Computed values

2L InSe (parallel, AbbA BccB → AbbA CaaC midpoint), P$_{⊥}$ = 8 GPa, sites bottom → top, anions uppercase | rev-vdW-DF2 (remark: not checked against measurements; sensitive to the choice of valence shells) | energy (enthalpy) relative to AbbA BccB stacking: 115.84 meV per unit cell | interlayer distance between facing atomic planes: 2.482 Å